Simulation summary

* simple cubic BaBiO3, 16 GPa: DFT (PBEsol) density of states within about 0.2 eV of the Fermi level 0.143 states/eV per atom
* orthorhombic intermetallic Zr2Ag2Ga3Sn (Fmmm, No. 69): DFT-LDA density of states within about 0.2 eV of the Fermi level 0.387 states/eV per atom
* trigonal In2B2P3As (P3m1, No. 156): r2SCAN meta-GGA (remark: doubtful) density of states within about 0.2 eV of the Fermi level 0.267 states/eV per atom
* cubic ordered Cd0.75Hg0.25Te (Pm-3m, No. 221): DFT-LDA density of states within about 0.2 eV of the Fermi level 0.461 states/eV per atom
* ReCoGe (P-62m), on the lattice of MnCoGe: DFT (PBEsol) density of states within about 0.2 eV of the Fermi level 1.086 states/eV per atom, spin polarisation near the Fermi level -11.48 %, elastic constant C11 344.8 GPa, elastic constant C12 200.6 GPa, elastic constant C13 311.2 GPa, elastic constant C33 339.1 GPa
* Co2Ag2Cu (I4mm): HSE06 hybrid DFT density of states within about 0.2 eV of the Fermi level 0.222 states/eV per atom, spin polarisation near the Fermi level -6.45 %, largest spin moment on one atom 2.162 μB
* tetragonal intermetallic Pt8Al (I4/mmm, No. 139), -3% [001] uniaxial strain: OFR2 density of states within about 0.2 eV of the Fermi level 0.899 states/eV per atom, energy relative to the unstrained cell 5.612 meV/atom, uniaxial stress, positive in tension -3.812 GPa
* trigonal zirconium tungsten tin sulfide (ZrWSnS6) (P3m1, No. 156): rev-vdW-DF2 density of states within about 0.2 eV of the Fermi level 0.228 states/eV per atom
* orthorhombic intermetallic Y3Au (Cmcm, No. 63): vdW-DF-C09 density of states within about 0.2 eV of the Fermi level 1.449 states/eV per atom
* beta-Mo2N, sheared by +1.2% between the [110] and [001] axes: rMGGAC density of states within about 0.2 eV of the Fermi level 0.663 states/eV per atom
* rhombohedral cesium praseodymium sulfide (CsPrS2) (R-3m, No. 166), 1 GPa: HSE06 hybrid DFT density of states within about 0.2 eV of the Fermi level 0.641 states/eV per atom, spin polarisation near the Fermi level 100 %, largest spin moment on one atom 2.025 μB
* tetragonal lanthanum scandium oxide (LaScO) (P4/nmm, No. 129), fixed LaAlO cell: DFT-LDA density of states within about 0.2 eV of the Fermi level 1.374 states/eV per atom
* tetragonal cadmium yttrium gallium oxide (CdY2GaO) (P4/mmm, No. 123): DFT-LDA density of states within about 0.2 eV of the Fermi level 0.433 states/eV per atom
* tetragonal palladium tin telluride (Pd5SnTe2) (I4/mmm, No. 139), +2% biaxial (001) strain at constant perpendicular cell length: r2SCAN+D3(BJ) density of states within about 0.2 eV of the Fermi level 0.456 states/eV per atom, energy relative to the unstrained cell 6.914 meV/atom, mean in-plane stress, positive in tension 2.349 GPa
* rhombohedral strontium vanadium antimonide (SrVSb2) (R-3m, No. 166): r2SCAN+SOC density of states within about 0.2 eV of the Fermi level 0.676 states/eV per atom, largest spin moment on one atom 1.849 μB, largest orbital moment on one atom, in size 0.047 μB
* tetragonal Mn2Ta2CSi2 (I4/mmm, No. 139): HSEsol density of states within about 0.2 eV of the Fermi level 0.209 states/eV per atom, spin polarisation near the Fermi level -38.93 %, largest spin moment on one atom 1.611 μB
* monoclinic Mg2CdGeS4 (Cm, No. 8): r2SCAN+rVV10 density of states within about 0.2 eV of the Fermi level 0.012 states/eV per atom
* tetragonal intermetallic V5CuOs4 (P4/mmm, No. 123): LDA (VWN) density of states within about 0.2 eV of the Fermi level 1.266 states/eV per atom
* tetragonal intermetallic Rh8Fe (I4/mmm, No. 139): r2SCAN meta-GGA density of states within about 0.2 eV of the Fermi level 1.191 states/eV per atom, spin polarisation near the Fermi level 20.74 %, largest spin moment on one atom 3.153 μB
* monoclinic tantalum tungsten sulfide (TaW2S6) (Cm, No. 8): vdW-DF2 (remark: doubtful: the average over energy may be far from the value at the Fermi level itself, and can even change the other way) density of states within about 0.2 eV of the Fermi level 0.310 states/eV per atom
* orthorhombic PtSiCSn (Pmm2, No. 25): mBEEF density of states within about 0.2 eV of the Fermi level 0.307 states/eV per atom
* orthorhombic titanium zirconium carbide (TiZr2C2) (Immm, No. 71): r2SCAN meta-GGA density of states within about 0.2 eV of the Fermi level 0.502 states/eV per atom, shear modulus (Hill average) 102.3 GPa, Young's modulus (Hill average) 255.3 GPa, Poisson's ratio (Hill average) 0.247, longitudinal speed of sound in a polycrystal 7.217 km/s, transverse speed of sound in a polycrystal 4.183 km/s
* monoclinic Li5SbO4 (C2/m, No. 12): PBEsol+SOC density of states within about 0.2 eV of the Fermi level 0.341 states/eV per atom
* rhombohedral erbium nickel oxide (ErNiO2) (R-3m, No. 166): DFT (PBEsol) (remark: not the ground state; doubtful) density of states within about 0.2 eV of the Fermi level 2.932 states/eV per atom, spin polarisation near the Fermi level -16.23 %